DFT-r2SCAN predicts that Cd₃HgSe₂S₂ (space group Pm) has a m_h* (harmonic average over directions) of 0.229 m0.

DFT-PBE gives LiAgCO₃ (space group P2₁) (remark: doubtful) a m_h* (harmonic average over directions) of 2.050 m0.

DFT (LDA) predicts that a sheet of MnP2SnSe5S has a m_h* (harmonic average over directions) of 0.803 m0 and a maximum spin magnetic moment on a single atom of 3.986 μB.

DFT-r2SCAN gives TiSn₂SiO₈ (space group C2/m) a m_h* (harmonic average over directions) of 1.667 m0.

DFT-PBEsol gives Sn₂Ge₂Te₃Se (space group Cm) (remark: doubtful: the gap is so narrow that the bands may be inverted) a m_h* (harmonic average over directions) of 0.080 m0.

DFT (LDA) predicts that CuI (space group P3m1) has a m_h* (harmonic average over directions) of 0.540 m0. Experimentally, CuI (γ, F-43m) has a hole mass of 1.4 m_e.

DFT-PBE predicts that Si9Ge3N16 (space group P1) has a m_h* (harmonic average over directions) of 1.469 m0.

DFT-PBE gives Li₂GeSeS₂ (space group Cc) a m_h* (harmonic average over directions) of 1.362 m0 and an excess enthalpy over a mechanical mixture of Cc Li₂GeS₃ and Cc Li₂GeSe₃ of 10.94 meV per atom.

DFT-PBEsol predicts that InAl₂PAs₂ (space group Cm) (remark: doubtful) has a m_h* (harmonic average over directions) of 0.213 m0.

DFT-PBE gives a 2D form of HfSn₂S₆ a m_h* (harmonic average over directions) of 0.418 m0.

DFT-PBE gives B8As4BiSb3 (space group I-4m2) a m_h* (harmonic average over directions) of 0.212 m0 and an excess enthalpy over a mechanical mixture of P4̄m2 B₂AsSb and P4̄m2 B₂AsBi of 3.081 meV per atom.

DFT-PBEsol gives a 2D form of ZrSn₂Se₅S a m_h* (harmonic average over directions) of 0.314 m0 and a mixing enthalpy ΔH_mix with respect to ZrSn₂S₆ and ZrSn₂Se₆ in the same 2D structure of -11.43 meV per atom.